First-principles data

r2SCAN+rVV10 gives the reaction O-H* + LaCp3 → O-La(C5H5)2* + CpH (LaCp3 = tris(cyclopentadienyl)lanthanum) at a full inhibitor layer of aniline (bound by aniline + OH* → C6H6N* + H2O; 4.2 per nm²) on amorphous HfO2 with 6.7 OH/nm² (1.19 nm² surface unit cell) (remark: a surface atom is drawn up, over an unknown barrier; an unconfirmed saddle; one patch of a glass that a learned potential made) a reacting H-C distance at the transition state of 1.32 angstrom, a reacting La-O distance at the transition state of 2.78 angstrom, a reacting O-H distance at the transition state of 1.35 angstrom, a shortest of 5 reacting La–C distances in the TS geometry of 2.93 angstrom and a d(La–C)_TS, longest of 5 reacting pairs of 3.24 angstrom.